Simulation summary

Formula, Space group, Case, Theory, Remark, Result
rutile TiO2, P42/mnm, "Pt on Ti's site, net spin 1 μB at charge +1 and 0 μB at charge 0", DD-r²SCAN, depends on the cell's size; the host also self-traps holes; such values missed their lab check, vertical emission energy for radiative capture of a hole by the defect in charge state 0 0.06 eV; optical ionization energy (vertical) for hole detrapping from charge +1 1.59 eV
alpha-quartz silicon(IV) oxide, -, "vacancy–H complex (v_Si–H_i), μ_tot(q = -2) = 1 μB, μ_tot(q = -3) = 0 μB, q = -3 in a metastable atomic configuration", HSE06, one charge is never the lowest (negative U); an unsure charge correction; such energies were too low in their lab check, "E_opt (vertical), electron photoionization to the conduction band from charge -3 3.70 eV; vertical emission energy for radiative capture of a hole by the defect in charge state -3 4.12 eV"
titanium diboride, #191, Cl at a vacancy trap on the B sublattice, r2SCAN, not checked against measurements, log10 of the vacancy-to-host-atom ratio at which half of the chlorine is trapped at 100 °C -87.6; log10 of the vacancy-to-host-atom ratio at which half of the chlorine is trapped at 400 °C -48.8; log10 of the vacancy-to-host-atom ratio at which half of the chlorine is trapped at 800 °C -30.8
CH2CHCH2(a) → CH2CHCH(a) + H(a) on TiN(100)-N/Ti, -, -, optB88-vdW//rev-vdW-DF2, not checked against measurements, ΔE of reaction with adsorbates at infinite separation 1.61 eV